r2SCAN+U run on FeRhF₆ in P3̄1c, trigonal finished: Fe 3d orbital occupancy per atom = 5.5, centre of gravity of the occupied Fe 3d states with respect to the top of the valence band = -6.83 eV, Rh 4d orbital occupancy per atom = 7.0, centre of gravity of the occupied Rh 4d states with respect to the top of the valence band = -1.84 eV, F 2p orbital occupancy per atom = 5.6, centre of gravity of the occupied F 2p states with respect to the top of the valence band = -4.35 eV
r2SCAN+rVV10 run on Tl₂AgNbS₄ in Fddd, orthorhombic finished: S 3p orbital occupancy per atom = 4.5, centre of gravity of the occupied S 3p states with respect to the top of the valence band = -2.15 eV
r2SCAN+rVV10 run on BaBiAs in P21/m finished: As 4s orbital occupancy per atom = 1.8, E_F-referenced center of mass of the occupied As 4s partial DOS = -10.48 eV, As 4p orbital occupancy per atom = 4.0, E_F-referenced center of mass of the occupied As 4p partial DOS = -2.58 eV
r2SCAN+U run on Cd₂Mn₃O₈ in C2/m, monoclinic finished: Cd 4d orbital occupancy per atom = 9.9, centre of gravity of the occupied Cd 4d states with respect to the top of the valence band = -6.59 eV, Mn 3d orbital occupancy per atom = 4.8, centre of gravity of the occupied Mn 3d states with respect to the top of the valence band = -4.06 eV, O 2p orbital occupancy per atom = 5.0, centre of gravity of the occupied O 2p states with respect to the top of the valence band = -3.02 eV
DFT-r2SCAN run on MgCu₄Ag in F4̄3m, cubic finished: Cu 3d orbital occupancy per atom = 9.8, E_F-referenced center of mass of the occupied Cu 3d partial DOS = -3.03 eV, Ag 4d orbital occupancy per atom = 9.9, E_F-referenced center of mass of the occupied Ag 4d partial DOS = -5.13 eV
r2SCAN+rVV10 run on KBaHgBi in F4̄3m, cubic finished: K 3p orbital occupancy per atom = 6.0, centre of gravity of the occupied K 3p states with respect to the top of the valence band = -14.50 eV, Ba 5p orbital occupancy per atom = 6.0, centre of gravity of the occupied Ba 5p states with respect to the top of the valence band = -13.69 eV, Hg 5d orbital occupancy per atom = 10, centre of gravity of the occupied Hg 5d states with respect to the top of the valence band = -7.13 eV
r2SCAN+U run on Tl₂Mn₂O₇ in Fd3̄m, cubic finished: O 2p orbital occupancy per atom = 4.9, centre of gravity of the occupied O 2p states with respect to the top of the valence band = -2.82 eV
DFT-r2SCAN run on In2NpSbO8 in Cmmm finished: O 2p orbital occupancy per atom = 4.8, centre of gravity of the occupied O 2p states with respect to the top of the valence band = -3.33 eV
DFT-r2SCAN run on Ta₄CoP in I422, tetragonal finished: Ta 5d orbital occupancy per atom = 4.1, E_F-referenced center of mass of the occupied Ta 5d partial DOS = -2.45 eV, Co 3d orbital occupancy per atom = 7.8, E_F-referenced center of mass of the occupied Co 3d partial DOS = -2.22 eV, P 3p orbital occupancy per atom = 3.6, E_F-referenced center of mass of the occupied P 3p partial DOS = -5.56 eV
r2SCAN+rVV10 run on C₂₀H₁₄ClNO₄ in P1̄, triclinic finished: C 2p orbital occupancy per atom = 2.7, centre of gravity of the occupied C 2p states with respect to the top of the valence band = -5.35 eV, H 1s orbital occupancy per atom = 0.7, centre of gravity of the occupied H 1s states with respect to the top of the valence band = -6.08 eV, O 2p orbital occupancy per atom = 4.4, centre of gravity of the occupied O 2p states with respect to the top of the valence band = -4.46 eV
r2SCAN+rVV10 run on PdZrTe₂ in P2₁/c, monoclinic finished: Te 5p orbital occupancy per atom = 4.3, E_F-referenced center of mass of the occupied Te 5p partial DOS = -2.88 eV
DFT-r2SCAN run on RbAgRe₂O₈ in C2/m, monoclinic finished: O 2p orbital occupancy per atom = 4.7, centre of gravity of the occupied O 2p states with respect to the top of the valence band = -3.20 eV